First-principles data

LDA run on (001)-oriented calcium iodide surface (Pnnm), 13.7 Å thick film finished: E_vac − E_CBM = 2.80 eV
PBEsol run on TlInS2-II (R-3m), (11-20) surface, 7.7 Å film finished: ionisation energy = 5.51 eV